{"formula": "trigonal InCu8Sc3", "sg": "#156", "xc": "r2SCAN", "shortest Cu–Cu bond length [Å]": 2.46, "nearest-neighbour Sc–Cu distance [Å]": 2.86, "nearest-neighbour Cu–In distance [Å]": 2.88}
{"formula": "MgTi4Zn5", "sg": "P4/mmm", "xc": "r2SCAN", "nearest-neighbour Ti–Zn distance [Å]": 2.76, "nearest-neighbour Mg–Zn distance [Å]": 2.83}
{"formula": "orthorhombic Ce3LaN4", "sg": "#65", "xc": "r2SCAN", "nearest-neighbour Ce–N distance [Å]": 2.49, "nearest-neighbour La–N distance [Å]": 2.64}
{"formula": "tetragonal Sn2La3", "sg": "#127", "xc": "r2SCAN", "shortest Sn–Sn bond length [Å]": 3.00, "nearest-neighbour La–Sn distance [Å]": 3.37}
{"formula": "orthorhombic PtTiP", "sg": "#62", "xc": "r2SCAN", "nearest-neighbour Pt–P distance [Å]": 2.34, "nearest-neighbour Ti–P distance [Å]": 2.47}
{"formula": "monoclinic Hg2C2S3I4", "sg": "#14", "xc": "r2SCAN+rVV10", "shortest C–C bond length [Å]": 1.37, "nearest-neighbour C–S distance [Å]": 1.67, "nearest-neighbour Hg–I distance [Å]": 2.68, "nearest-neighbour Hg–S distance [Å]": 2.68}
{"formula": "BaGaB4O8(OH)·H2O", "sg": "P-1", "xc": "r2SCAN", "nearest-neighbour H–O distance [Å]": 0.96, "nearest-neighbour B–O distance [Å]": 1.35, "nearest-neighbour Ga–O distance [Å]": 1.86, "nearest-neighbour Ba–O distance [Å]": 2.70}
{"formula": "orthorhombic UZnCsTe3", "sg": "#63", "xc": "r2SCAN+rVV10", "nearest-neighbour Zn–Te distance [Å]": 2.64, "nearest-neighbour U–Te distance [Å]": 3.14, "nearest-neighbour Cs–Te distance [Å]": 3.81}